LAK run on CuAu-ordered InGaSb2 in P-4m2 finished: volume = 34 Å³ per atom
BEEF-vdW run on CoTiRhSe4 in Cm finished: density of states within about 0.2 eV of the Fermi level = 0.236 states/eV per atom, spin polarisation near the Fermi level = -9.59 %, largest spin moment on one atom = 1.531 μB
PBEsol+DMFT run on Mn3Ga2Si in Cmmm finished: largest lasting moment of a d shell in the paramagnet = 2.444 μB, largest instantaneous moment of a d shell = 2.897 μB
DSH run on RbAsBr4 in C2, #5 finished: calculated band gap = 4.4 eV
r2SCAN meta-GGA run on Y3ZrRh4 in P4/mmm, #123, -1% biaxial strain in the (001) plane finished: mean in-plane stress, positive in tension = -2.327 GPa
r2SCAN meta-GGA run on hexagonal LiO in P63/mmc, +1.5% uniaxial strain along [1-100] finished: mean electron mass = 0.93 electron masses
r²SCAN+rVV10 run on Ti2MoTe6 in C2/m finished: spin polarisation near the Fermi level = -3.12 %, largest spin moment on one atom = 1.323 μB
DFT-LDA run on NbMnPd6 in P4/mmm, at 10 GPa finished: density of states within about 0.2 eV of the Fermi level = 0.324 states/eV per atom, spin polarisation near the Fermi level = 36.31 %, largest spin moment on one atom = 3.823 μB
DFT (PBEsol) run on WMo5 in P-3m1, #164 finished: density of states within about 0.2 eV of the Fermi level = 0.627 states/eV per atom
r²SCAN+rVV10 run on Nb in R-3m, #166 finished: calculated band gap = 0.0 eV [experimental value: Nb (Im-3m): band gap = 0 eV (a metal, no gap)]
HSE06 hybrid DFT run on Ba2SrY3Ag3In3 in Imm2, #44 finished: calculated band gap = 0.0 eV
HSE06 hybrid DFT run on Pb4Cu4TeSSe4 in P-1, #2, +2.4% biaxial strain in the (100) plane finished: calculated smallest direct gap = 0.853 eV
r2SCAN meta-GGA run on In4Al3NP6 in R3m, #160 finished: volume = 22 Å³ per atom
r²SCAN+D3(BJ) run on 1T-Nb2CS2 in P-3m1, #164, at 1 GPa finished: change in volume = -1.408 %
PBEsol+SOC run on CaMnAl6 in P4/mmm, #123 finished: density of states within about 0.2 eV of the Fermi level = 0.486 states/eV per atom, largest spin moment on one atom = 2.290 μB, largest orbital moment on one atom, in size = 0.025 μB
DFT-LDA run on Ba2Au4GaGe3 in P-4m2, #115 (remark: doubtful: it includes the strain energy of another functional's geometry) finished: energy of formation = -0.6 eV per atom